Calculated properties

When Zr-site Y complexed with Zr-site Ta in baddeleyite (ZrO2) (charge -1, spin 1/2, about C1 symmetry, nucleus: Y with 7 O at 2.18 to 2.37 Å, part of the defect, 3.34 Å from the atom with the most spin) is calculated with PBEsol on HSE06 geometries, the net spin on the atom (in its Voronoi cell) is 0.001 electrons. When a H interstitial defect complexed with Al-site Zn in alpha-Al2O3 (charge +1, spin 1/2, about C1 symmetry, nucleus: Al with 6 O at 1.84 to 1.95 Å, 1.93 Å from the atom with the most spin) is calculated with r2SCAN on HSE06 geometries, the net spin on the atom (in its Voronoi cell) is -0.005 electrons. When a Cu interstitial defect complexed with Hf-site Sr in baddeleyite-type HfO2 (charge +2, spin 1/2, about C1 symmetry, nucleus: Cu with 4 O at 1.81 to 1.83 Å and 2 Hf at 2.58 to 2.59 Å, part of the defect, 3.7 Å from the atom with the most spin) is calculated with HSE06, the net spin on the atom (in its Voronoi cell) is 0.000 electrons. We ran PBEsol on HSE06 geometries on a Ni interstitial defect complexed with a substitutional Se atom in Si (charge +1, spin 1/2, about Cs symmetry, nucleus: Si with 3 Si at 2.33 to 2.35 Å and 1 Se at 2.46 Å, 4.14 Å from the atom with the most spin) (remark: probably depends on the cell's size) and found that its net spin on the atom (in its Voronoi cell) is 0.082 electrons. We ran r2SCAN on HSE06 geometries on Sn-site Ag in rutile SnO2 in P42/mnm (charge 0, spin 1/2, about C2h symmetry, nucleus: Sn with 6 O at 2.02 to 2.07 Å, 3.21 Å from the atom with the most spin, mean of 2 alike) and found that its net spin on the atom (in its Voronoi cell) is -0.001 electrons. When an O monovacancy complexed with Hf-site W in ordered Hf0.5Zr0.5O2 in Pc (polar orthorhombic phase, Hf and Zr in alternate (001) planes, charge -1, spin 1/2, on the O site with 1 Hf and 2 Zr at a mean 2.11 Å, about C1 symmetry, nucleus: Zr with 7 O at 2.03 to 2.32 Å, 3.44 Å from the atom with the most spin) is calculated with HSE06 (remark: this charge is never the stable one; the ground state is unsure), the net spin on the atom (in its Voronoi cell) is 0.007 electrons, the net s spin on the atom (in its PAW sphere) is 0.002 electrons and the net d spin on the atom (in its PAW sphere) is 0.005 electrons. We ran PBEsol on HSE06 geometries on a Rh interstitial defect in 4H-SiC in P63mc (4H polytype, charge +1, spin 1, about C3v symmetry, nucleus: Si with 4 C at 1.85 to 1.88 Å, 4.0 Å from the atom with the most spin, mean of 3 alike) (remark: the ground state is unsure) and found that its net spin on the atom (in its Voronoi cell) is 0.031 electrons. We ran HSE06 on a Ga monovacancy complexed with P-site Te in GaP (charge +1, spin 3/2, about C3v symmetry, nucleus: Te with 3 Ga at 2.68 Å, part of the defect, 3.52 Å from the atom with the most spin) (remark: the ground state is unsure) and found that its net spin on the atom (in its Voronoi cell) is 0.154 electrons, its net s spin on the atom (in its PAW sphere) is 0.028 electrons, its net p spin on the atom (in its PAW sphere) is 0.107 electrons and its net d spin on the atom (in its PAW sphere) is 0.008 electrons. We ran DD-PBE0 on HSE06 geometries on a native N interstitial complexed with Ga-site Fe in GaN (charge 0, spin 2, about Cs symmetry, nucleus: Fe with 5 N at 1.77 to 2.06 Å, part of the defect and with the most spin) and found that its net spin on the atom (in its Voronoi cell) is 3.388 electrons. When Al on C's site next to Mg on C's site in C in Fd-3m (charge 0, spin 1/2, about Cs symmetry, nucleus: C with 4 C at 1.53 to 1.55 Å, 2.43 Å from the atom with the most spin, mean of 4 alike) is calculated with r2SCAN on HSE06 geometries, the net spin on the atom (in its Voronoi cell) is 0.021 electrons. When C on Si's site next to Ti on Si's site in β-Si3N4 in P63/m (charge -1, spin 1/2, about Cs symmetry, nucleus: Si with 4 N at 1.67 to 1.75 Å, 3.01 Å from the atom with the most spin, mean of 2 alike) is calculated with PBEsol on HSE06 geometries, the net spin on the atom (in its Voronoi cell) is 0.007 electrons. When an O monovacancy complexed with La-site Zr in hexagonal La2O3 in P-3m1 (charge -2, spin 3/2, on the O site with 4 La at a mean 2.39 Å, about C3v symmetry, nucleus: Zr with 3 O at 2.06 Å, part of the defect, 3.42 Å from the atom with the most spin) is calculated with PBEsol on HSE06 geometries, the net spin on the atom (in its Voronoi cell) is 0.365 electrons.